Calculated properties

[DFT-HSE06] Ba2Au2Sn (Immm) (remark: doubtful: it includes the strain energy of another functional's geometry): heat of formation = -0.73 eV per atom